First-principles data

an extra Sn atom in amorphous ZrO2, charge +1, Fermi level at mid-gap, mean over cells' lowest sites
functional: r2SCAN+rVV10 on r2SCAN geometries
remark: not checked against measurements; a learned potential made the glass; charge or spin leaves the guest in some cells
insertion energy relative to bulk Sn: 1.13 eV
dissolution energy with respect to a free Sn atom: -2.26 eV

interstitial O2 in amorphous In-Ga-O (In:Ga = 3:1), at a site beside a void where it rests at charge 0 as a triplet O2 molecule, with O bonded to no metal, and O bonded to no metal
functional: DFT (r2SCAN)
remark: a learned potential made the glass; not checked against measurements, and a related check on crystals missed; one site in one model
(2-/0) CTL below the CBM: 0.16 eV
(-/0) CTL below the CBM: 0.20 eV
(2-/-) CTL below the CBM: 0.12 eV

gas-phase reaction RuF5 + HBr → RuBrF4 + HF
functional: ωB97X-D3(BJ)
Ru–F bond distance (reacting bond, first reactant): 1.83 angstrom
Mayer bond index for the Ru-F bond that reacts in the first reactant: 0.89
net charge on the Ru atom in reactant 1 by Hirshfeld partitioning: 1.02 e
length of the hydrogen–bromine bond that reacts in the second reactant: 1.42 angstrom
Mayer bond order (MBO) of the reactive H–Br bond in the second reactant: 0.99

6-atom rhenium cluster supported on β-Si3N4(10-10) bearing 4.5 NH2 and 4.5 NH per square nanometre, lowest heaped or upright form
functional: r2SCAN+rVV10
remark: may include a change of the surface itself
shortest Re-Re bond length in the cluster: 2.37 angstrom
shortest interatomic distance to N in the surface: 2.25 angstrom
net Bader charge of the cluster: -0.04 e
m_s of the cluster (Hirshfeld, net): 1.6 μB
adhesion energy of the cluster to the support, without cluster relaxation energy (positive = attractive): 5.97 eV

nitrogen vacancy with an added hydrogen atom near the interface of Si3N4 deposited on the polar faces of GaN, 3.9 Å into the GaN from interface 1, the Ga face, (0001), of GaN against Si3N4
functional: hybrid DFT (HSE06)
remark: one site in one model; not checked against measurements
binding energy (bound if positive) versus interstitial H at a depth of 4.9 Å in GaN, Fermi energy at the CBM of GaN: 1.80 eV

monoclinic ZrO2 (P21/c), Mn on Zr's site, net spin 4 μB at charge -1 and 5 μB at charge -2
functional: hybrid DFT (HSE06)
remark: such values missed their lab check
E(q = -1, R_eq of q = -2) − E(q = -1, R_eq of q = -1): 1.43 eV
Huang–Rhys S of the final charge state -1 after a vertical transition at the geometry of charge state -2: 31
1D effective phonon energy ħΩ, charge -1, -1/-2 CCD: 42 meV
E(q = -2, R_eq of q = -1) − E(q = -2, R_eq of q = -2): 1.62 eV
Huang–Rhys S of the final charge state -2 after a vertical transition at the geometry of charge state -1: 42
1D effective phonon energy ħΩ, charge -2, -1/-2 CCD: 34 meV

wurtzite-type GaN with strontium substituted on 25% and silicon on 25% of the cation sites, stress-free, one quasi-random Ga24Sr12Si12N48 cell, single domain
functional: r2SCAN+rVV10
remark: this method missed its lab check
d31: -1.5 pm/V
d15: -3.6 pm/V

cubic molybdenum (Mo) (Im-3m), random substitution of molybdenum by arsenic, 3.0 per 100 lattice sites, atoms at rest, averaged over directions
functional: LDA + Kubo-Greenwood on PBEsol geometries
ρ_0: 23.3 μΩ-cm
residual resistivity per unit defect concentration: 7.8 μΩ cm per % of sites

amorphous indium gallium zinc oxide with an atomic ratio of In:Ga:Zn = 1:1:2, Zn atom (bonded to 3 O; to 4 O without the defect; 2.26 Å from the defect) at an O vacancy (charge 0; the missing O was bonded to 1 Ga and 3 Zn; nearest metals Ga at 1.4 Å, Zn at 1.7 Å, Zn at 1.7 Å, Zn at 2.3 Å and Zn at 3.3 Å)
functional: DFT (r2SCAN)
remark: not checked against measurements; a learned potential made the glass; with the core hole its sign may differ
initial-state contribution to the Zn 1s binding energy shift from the average over Zn atoms in the defect-free film: 0.89 eV
initial-state contribution to the Zn 1s binding energy shift, referenced to the same atom with no defect present: 0.79 eV

second transition state in the aqueous cleavage of the Ge-Ge bond of Ge(GeH3)2(OH)-GeH3 (a cluster model of germanium) by water (helped by H3PO4), 3 further explicit waters, etchant at 1 mol/L, direct path with no adduct; at this point: 3 H transfers
functional: B3LYP-D4/C-PCM
germanium–germanium separation along the bond to the leaving group: 4.187 angstrom
imaginary-mode frequency ν_i (magnitude): 502 cm⁻¹

amorphous InGaO_x (In/Ga = 2/1), O atom (bonded to 3 In and 1 Ga; 3.97 Å from the defect) at an O vacancy (charge +2; the missing O was bonded to 4 In; nearest metals In at 2.2 Å, In at 2.4 Å, In at 2.6 Å, In at 2.7 Å and In at 3.5 Å)
functional: DFT (r2SCAN)
remark: such values missed their lab check; a learned potential made the glass
¹⁷O QCC (C_Q): -1.20 MHz
asymmetry parameter η of the electric field gradient tensor: 0.42

amorphous ZrO2 on amorphous Al2O3, interstitial H (charge -1; 3.1 Å into the amorphous Al2O3 from the interface; nearest its centre are H at 0.0 Å, Al at 1.6 Å and O at 2.5 Å) in a stack
functional: PBEsol on HSE06 geometries
remark: atoms' shifts narrowly missed their lab check; one small model of the interface; includes a wider rearrangement of the stack
defect-induced initial-state O 1s binding-energy shift for one atom 3.1 Å from the defect center (higher-valued of 2 site types at that distance): -0.16 eV
defect-induced initial-state Al 2p binding-energy shift for one atom 3.2 Å from the defect center (lower-valued of 2 site types at that distance): -0.13 eV
defect-induced initial-state Al 2p binding-energy shift for one atom 3.2 Å from the defect center (higher-valued of 2 site types at that distance): 0.09 eV

a Ge dangling bond (backed by three Ge) near the interface of Al2O3 on Ge(001), 0.7 Å into the Ge from interface 1, the upper (001) face of Ge against Al2O3, total charge 0, reaction: Ge-H + H′2 → Ge-H′ + HH′
functional: DFT (r2SCAN)
remark: one path at one site in one model; an end point may not be fully relaxed; the path dips below its start; not checked against measurements
initial-state energy E_IS referenced to the isolated neutral passivated dangling bond and H2(g): 0.09 eV

wurtzite aluminium nitride, Ca atom occupying an Al lattice site neighboring a Mg atom occupying an Al lattice site (Ca_Al–Mg_Al), charge -1, spin 1/2, about Cs symmetry, nucleus: Al with 4 N at 1.89 Å, 4.15 Å from the atom with the most spin, mean of 2 alike
functional: PBEsol on HSE06 geometries
quadrupole coupling constant C_Q(²⁷Al): 0.95 MHz
Voronoi atomic spin population ρ: 0.000 electrons

reaction Rh(Me-amd)(CO)2* → Rh(CH3NC(CH3)NCH2)(CO)2* + H* on Rh(111) precovered with 10.2 H per nm², 1.57 nm² cell, Me-amd: N,N'-dimethylacetamidinate
functional: harmonic transition-state theory on RPBE//rev-vdW-DF2
remark: may be too fast, as any rise to the separated fragments isn't counted
decadic logarithm of the reactive sticking coefficient at 300 °C in the absence of blocking by the layer: -4.3

lattice diffusion of N in fcc Ir
functional: DFT-PBEsol
remark: the same calculation in r2SCAN missed its lab check
energy difference between substitutional N and the most stable state of N there: 0.96 eV
relative energy of interstitial N, referenced to the most stable N state there: 0.00 eV

cubic ordered Mg0.75Cd0.25Te (P-43m), Na atom occupying a Cd lattice site (Na_Cd), an ordered alloy
functional: DD-RSH-CAM
remark: spin-orbit coupling matters here, and is left out; not converged with the cell's size; a lower state may be missing; a charge may not be stable; this method missed its lab check
(0/+) CTL above the VBM: 0.42 eV
(0/+) CTL below the CBM: 2.94 eV
(-/0) CTL above the VBM: 0.58 eV
(-/0) CTL below the CBM: 2.77 eV

MIM capacitor of t-phase (P42/nmc) ZrO2 (100) with its N-terminated TiN(111) top and bottom electrodes shorted, 8 cation planes thick, clamped to the polar phase's lattice, pseudocubic indices, fourfold axis in the plane along the polar phase's long axis, rock-salt TiN strained to fit the film, abrupt single-domain model, at the narrower of its two interfaces
functional: r2SCAN+rVV10
remark: not checked against measurements; an electrode reconstructed; the film reconstructed here
Zr(film)–Ti(electrode) contacts per unit interface area: 18.8 per nm²
shortest Zr(film)–Ti(electrode) distance: 2.83 angstrom
mean contact distance between the film's zirconium and the electrode's titanium atoms: 3.39 angstrom

polar orthorhombic (Pca21) ZrO2 with Ga on 12.5% of the cation sites and compensating vacancies on 3.12% of the O sites, clamped to the polar phase's (001) plane at 0% biaxial strain, in its own lowest orientation, one quasi-random Zr28Ga4O62 cell
functional: DFT-PBEsol
remark: not checked against measurements; the polar phase is strongly distorted; the best-oriented polar phase is strongly distorted
ΔE vs. polar Pca21 film: 0.0 meV per formula unit

amorphous GaZnO_x (Ga/Zn = 2/1), Ga atom (neighbours O at 1.80, 1.82, 1.86 and 1.88 Å; nearest metal Zn at 2.72 Å; 4.77 Å from the defect) at an O vacancy holding one H (charge 0; as H on metal; the missing O was bonded to 2 Ga and 2 Zn; nearest metals Ga at 1.8 Å, Ga at 2.0 Å, Zn at 2.1 Å, Zn at 2.7 Å and Zn at 2.8 Å)
functional: HSE06 on r2SCAN geometries
remark: a learned potential made the glass; this form is never the stable one in HSE06
integrated s spin density within the atom's PAW sphere: 0.003 electrons
p contribution to the atom's net spin in its projector augmented-wave (PAW) sphere: 0.002 electrons
spin-up minus spin-down d occupation in the atom's PAW sphere: 0.001 electrons

rutile SnO2 (P42/mnm), Y on Sn's site, charge +1, spin 1, about C2v symmetry, nucleus: Sn with 6 O at 2.00 to 2.16 Å, 2.16 Å from the atom with the most spin, mean of 2 alike
functional: hybrid DFT (HSE06)
Voronoi atomic spin population ρ: -0.006 electrons
PAW-sphere s spin population of the atom: -0.003 electrons
l = 1 component of the spin population in the atom's PAW sphere: -0.006 electrons
atomic d spin population ρ_d (PAW sphere): -0.003 electrons
f-electron spin density integrated over the atomic PAW sphere: 0.001 electrons

amorphous indium gallium zinc oxide with an atomic ratio of In:Ga:Zn = 2:1:3, O atom (bonded to 3 In and 1 Zn; 3.24 Å from the defect) at interstitial H (charge -1; as H on metal; nearest metals Zn at 1.9 Å, In at 1.9 Å, Zn at 2.1 Å, Zn at 2.2 Å and In at 3.4 Å)
functional: DFT (r2SCAN)
remark: not checked against measurements; a learned potential made the glass; usually not the lowest form at this charge; includes a lasting rearrangement of the glass; without the cell's charged background, about 0.2 eV higher per unit of positive charge; with the core hole its sign may differ
initial-state contribution to the O 1s binding energy shift from the average over O atoms in the defect-free film: -0.05 eV
initial-state contribution to the O 1s binding energy shift, referenced to the same atom with no defect present: -0.31 eV

4H-carborundum (P63mc), P atom occupying a C lattice site neighboring a missing C atom (P_C–v_C), on the hexagonal site of C and the hexagonal site of C, net spin 1 μB at charge 0 and 0 μB at charge -1
functional: DFT (r2SCAN)
remark: one charge is never the lowest (negative U); the carrier changes its orbital on the way; from an extrapolated curve; such barriers missed their lab check, and real ones can be far lower
classical h⁺ capture barrier (CCD curve crossing, q_initial = -1): 1.12 eV

α-cristobalite SiO2(101) surface with 4.9 single silanol groups per nm², band of the Si-O stretch of OH bonded to Si (one mode per cell) at the reacting site after the step Hf-O-H* + Ti(OMe)4 → Hf-O-Ti(OMe)3* + MeOH (earlier: HfCl4 binds at O-H and loses Cl as HCl, then H2O replaces the grafted group's Cl with OH, releasing HCl (three times)), 1.6 nm² cell
functional: rev-vdW-DF2
remark: not checked against measurements; the product may have lower forms
per-cell infrared absorption intensity for light polarized normal to the surface: 49 km/mol

gas-phase reaction HfCp2Cl2 + cyclo[OSiH2OSiH2] → Hf(OSiH2OSiH2(cyclo[CHCHCHCHCH]))CpCl2, second reactant: a molecular model of a siloxane ring of two Si; surface modeled: silica
functional: transition-state theory with Eckart tunneling on r2SCAN-D4//ωB97X-D3(BJ)
remark: not checked against measurements
decadic logarithm of the reaction rate constant in cm³ per molecule per second at 100 °C in the high-pressure limit: -22.6
decadic logarithm of the reaction rate constant in cm³ per molecule per second at 200 °C in the high-pressure limit: -21.1
decadic logarithm of the reaction rate constant in cm³ per molecule per second at 300 °C in the high-pressure limit: -20.0
decadic logarithm of the reaction rate constant in cm³ per molecule per second at 400 °C in the high-pressure limit: -19.2

alpha-germanium, substitutional Sn neighboring an interstitial H atom (Sn_Ge–H_i), at the measured lattice, charge 0, spin 1/2, about C3v symmetry, nucleus: Ge with 3 Ge at 2.43 to 2.45 Å and 1 Sn at 2.60 Å, 2.6 Å from the atom with the most spin, mean of 3 alike
functional: r2SCAN on HSE06 geometries
remark: this charge is never the stable one; sensitive to the k-mesh; rough, as it's sensitive to the k-mesh; the isotropic part lacks core polarization
isotropic component of the germanium-73 hyperfine tensor: -6.01 MHz
⁷³Ge axial hyperfine parameter b (defined by A∥ = a + 2b): -1.47 MHz

diffusion of the interstitial C along the coincidence interface of NiAl(110) with O-terminated α-quartz SiO2(0001), matched at 15:8 surface cells, rotated by 30°, SiO2 strained by 2.9% and 0.8%
functional: DFT (r2SCAN)
remark: this method missed its lab check; an idealized interface; some host atoms leave their sites in the lowest form
migration barrier along [001]: 1.51 eV
migration barrier along [1-10]: 1.51 eV
minimum migration barrier over directions, relative to the bulk value: 1.08 eV
migration barrier in the easiest direction minus the bulk's, plus the segregation energy: -1.37 eV

short-circuited SrNbO3(001)/wurtzite GaN(0001)/SrNbO3(001) capacitor with SrO-terminated electrodes, 8 cation planes thick, cubic perovskite SrNbO3 strained to fit the film, abrupt single-domain model, planes counted from the interface that the polarization points away from
functional: r2SCAN+rVV10
remark: not checked against measurements; an electrode reconstructed
average atoms-in-molecules (AIM) charge per cation in cation layer 7: 1.60 e
average atoms-in-molecules (AIM) charge per cation in cation layer 8: 1.09 e

amorphous As2Se3, reaction As-Se + H2 → As-H + H-Se of one molecule with one As-Se bond, at one 2.45 Å bond picked as typical, with the attacked As bonded to 3 Se, and the leaving Se to 2 As at an angle of 85° to the bond
functional: r2SCAN on r2SCAN+rVV10 geometries
remark: not checked against measurements; a learned potential made the glass
energy of the pre-reaction complex relative to the gas-phase molecule and the bare glass: 0.60 eV

•Si≡Si3 defect near the HfSiO4/Si(001) interface, 0.5 Å into the Si from interface 2, the lower (001) face of Si against HfSiO4, total charge 0, reaction: Si-H → H in one of that atom's back bonds
functional: RPBE + transition-state theory with a kT/h prefactor
remark: one path at one site in one model; the same calculation in HSE06 missed its lab check
log10 of the ZPE-corrected forward rate constant in s⁻¹ at 125 °C: -5.7
log10 of the ZPE-corrected forward rate constant in s⁻¹ at 400 °C: 2.1

a Ga vacancy near the interface of SiO2 on the polar faces of GaN, 6.0 Å into the GaN from interface 1, the Ga face, (0001), of GaN against SiO2, at a site bonded to 4 N, Fermi level at the VBM of GaN, against α-Ga
functional: DFT (r2SCAN)
remark: one site in one model; the defect moves or rebonds away from this site; not converged with the cell's size; an unsure charge correction; not checked against measurements
ΔE_f, charge state +4: 6.64 eV
ΔE_f, charge state +3: 6.33 eV

AlI3* → AlI2* + I* on Al-precovered Al/Co-terminated CoAl(110) (14.3 Al/nm²), 0.91 nm² cell
functional: rev-vdW-DF2
remark: this method missed its lab check on clean surfaces' barriers
barrier height from the adsorbed reactant to the transition state: 0.06 eV
E_a,app (from the gas-phase reactant): -2.69 eV
transition-state energy relative to that on the clean surface, both referenced to the gas phase: 0.73 eV